## Cu2O(100) with 5.6 bridging OH per nm² (a model of copper's native oxide), carrying the product of O-H* + Mo(NMe2)4 → O-Mo(NMe2)3* + HNMe2, reaction Mo(NMe2)3* + H2 → MoH(NMe2)2* + HNMe2, lateral cell area: 1.43 nm²
r2SCAN+rVV10 results
remark: a structure isn't fully relaxed
length of the new Mo-H bond in the product: 1.70 Å

## amorphous Ta2O5 surface of 4.7 OH/nm² carrying the O-MoOF3* product of the MoOF4 step O-H* + MoOF4 → O-MoOF3* + HF, reaction MoOF3* + H2 → MoHOF2* + HF, lateral cell area: 1.27 nm²
r2SCAN+rVV10 results
remark: one patch of a glass that a learned potential made; the precursor's own reaction is doubtful; the slab has a lower form
length of the new Mo-H bond in the product: 1.74 Å

## O-MoOCl3* product of O-H* + MoOCl4 → O-MoOCl3* + HCl on hydroxylated monoclinic ZrO2(-111) with 4.5 bridging OH/nm², reaction MoOCl3* + H2 → MoHOCl2* + HCl, lateral cell area: 1.33 nm²
r2SCAN+rVV10 results
length of the new Mo-H bond in the product: 1.71 Å

## Si(100)-(2×1), with one H on each dimer atom, carrying the product of Mo(MeCp)(CO)2(NO) → Mo(MeCp)(CO)(NO)* + CO, reaction MoH(MeCp)(CO)(NO)* + H2 → MoH2(CO)(NO)* + MeCpH, lateral cell area: 1.18 nm²
r2SCAN+rVV10 results
length of the new Mo-H bond in the product: 1.69 Å

## amorphous Al2O3 surface of 7.2 OH/nm² carrying the O-MoOF3* product of the MoOF4 step O-H* + MoOF4 → O-MoOF3* + HF, reaction MoOF3* + H2 → MoHOF2* + HF, lateral cell area: 1.11 nm²
r2SCAN+rVV10 results
remark: one patch of a glass that a learned potential made; the slab has a lower form
length of the new Mo-H bond in the product: 1.71 Å

## methylated amorphous SiO2 (a model of SiOCH), with 2.8 Si-CH3 and 1.4 OH per nm², carrying the product of O-H* + Mo(PhEt)2 → O-Mo(PhEt)(PhEt·H)*, reaction Mo(PhEt)(PhEt·H)* + H2 → MoH(PhEt)* + PhEt·H2, 1.45 nm² cell
r2SCAN+rVV10 results
remark: one patch of a glass that a learned potential made; the precursor's own reaction is doubtful; the slab may have a lower form
length of the new Mo-H bond in the product: 1.70 Å

## disordered RuO2 layer on Ru(0001), with 3.8 OH per nm² (a model of ruthenium's native oxide), carrying the product of O-H* + MoOCl4 → O-MoOCl3* + HCl, reaction MoOCl3* + H2 → MoHOCl2* + HCl, lateral cell area: 1.57 nm²
r2SCAN+rVV10 results
remark: one patch of a glass that a learned potential made
length of the new Mo-H bond in the product: 1.70 Å

## wurtzite CoO(0001) with 5.7 bridging OH per nm² (a model of cobalt's native oxide), carrying the product of MoO2Cl2 → MoO2Cl* + Cl*, reaction MoO2Cl* + H2 → MoHO2* + HCl, lateral cell area: 1.40 nm²
r2SCAN+rVV10 results
length of the new Mo-H bond in the product: 1.72 Å